First-principles data

Co3PdTe8 (space group C2/m), +1.6% uniaxial strain along [010], other dimensions held by WC => electronic density of states near the Fermi level (within about 0.4 eV) 0.621 states/eV per atom
Zr3Sn (space group I-4) by GGA-PBEsol => electronic density of states near the Fermi level (within about 0.4 eV) 1.050 states/eV per atom
Ag3Zn8 (space group C2/m) by HISS => electronic density of states near the Fermi level (within about 0.4 eV) 0.197 states/eV per atom
Ti4CoCu8Al3 (space group P4/mmm), +1.6% (001) biaxial strain, out-of-plane dimension fixed by r²SCAN => electronic density of states near the Fermi level (within about 0.4 eV) 0.558 states/eV per atom, spin polarisation near the Fermi level 5.84 %, max. atomic spin moment m_s 1.843 Bohr magnetons